Calculated properties

La₈P₃NTe₄ in R3̄m, neutral La self-interstitial, 32-atom host supercell, chemical potentials taken from the elemental phases by TM (remark: doubtful: it includes the strain energy of another functional's geometry) -> defect formation enthalpy ΔHf 2.64 eV
PdAuIn4 in P4/mmm, neutral Au-on-Pd antisite, 24-atom cell, from the pure elements by r2SCAN+D3(BJ)-ATM -> defect formation enthalpy ΔHf 0.58 eV
Ge₃Si₆C in Imm2, neutral Si vacancy (site 4 of 6), 50-atom host supercell, chemical potentials taken from the elemental phases by LDA (remark: doubtful: it includes the strain energy of another functional's geometry) -> defect formation enthalpy ΔHf 1.81 eV
Pd₁₅AuIn₄ intermetallic in P4/mmm, neutral antisite In on the Pd sublattice (site 1 of 6), 40-atom host supercell, chemical potentials taken from the elemental phases by r2SCAN+SOC (remark: doubtful: it includes the strain energy of another functional's geometry) -> defect formation enthalpy ΔHf -1.55 eV
AlIn₆P₂As₅ in Cm, neutral In vacancy (site 3 of 6), 42-atom host supercell, chemical potentials taken from the elemental phases by HSE06 (remark: doubtful) -> defect formation enthalpy ΔHf 4.37 eV
Mg₂Au intermetallic in Pnma, neutral antisite Au on the Mg sublattice (site 1 of 2), 24-atom host supercell, Au-rich regime by PET-OMAD-S (machine-learned potential) -> defect formation enthalpy ΔHf -0.80 eV
In₄PAs₂Sb in P4̄2m, neutral antisite As on the Sb sublattice, 32-atom host supercell, chemical potentials taken from the elemental phases by MACE-MPA-0+D3(BJ) (machine-learned potential) -> defect formation enthalpy ΔHf -0.42 eV
Pt₃SSe₃Te₂ in Cm, neutral antisite Se on the Te sublattice (site 1 of 2), 27-atom host supercell, chemical potentials taken from the elemental phases by r2SCAN+D3(BJ) -> defect formation enthalpy ΔHf 0.00 eV
CoLi₂GeS₄ in Pc, neutral antisite Li on the Ge sublattice, 32-atom host supercell, chemical potentials taken from the elemental phases by HSE06 (remark: doubtful: it includes the strain energy of another functional's geometry) -> defect formation enthalpy ΔHf 3.75 eV
In₅P₂AsSb₂ in Cm, neutral In vacancy (next to 2 As and 2 P), 30-atom host supercell, chemical potentials taken from the elemental phases by r2SCAN+SOC (remark: doubtful: it includes the strain energy of another functional's geometry) -> defect formation enthalpy ΔHf 3.93 eV
Mg₃Ga₁₃ intermetallic in Amm2, neutral Mg vacancy (next to 10 Ga and 2 Mg), 32-atom host supercell, Mg-rich regime by r2SCAN+rVV10 -> defect formation enthalpy ΔHf 0.49 eV
MgGaSnN3 in Cc, neutral Mg-on-Sn antisite, 36-atom cell, from the pure elements by PET-OMat-S (machine-learned potential) -> defect formation enthalpy ΔHf 1.36 eV
indium gallium nitride (In₃GaN₄) in P4̄m2, neutral In vacancy (site 2 of 2), 32-atom host supercell, chemical potentials taken from the elemental phases by r2SCAN+rVV10 (remark: doubtful: it includes the strain energy of another functional's geometry) -> defect formation enthalpy ΔHf 6.57 eV
Y₈Ge₃PS₄ in R3̄m, neutral P self-interstitial, 32-atom host supercell, chemical potentials taken from the elemental phases by optPBE-vdW (remark: doubtful: it includes the strain energy of another functional's geometry) -> defect formation enthalpy ΔHf 1.24 eV
NaAgF4 in I4/mcm, neutral O interstitial, 24-atom cell, from the pure elements by PBEsol -> defect formation enthalpy ΔHf 1.92 eV
Sn₂Hf₃Se₅Te₅ in P1, neutral Se vacancy (site 2 of 5), 30-atom host supercell, chemical potentials taken from the elemental phases by rev-vdW-DF2 (remark: doubtful: it includes the strain energy of another functional's geometry) -> defect formation enthalpy ΔHf 0.14 eV